Computed values

Calculations on Re7CN2 (space group P-6m2) with PBEsol yield a magnetic moment per atom of 0.00 Bohr magnetons per atom.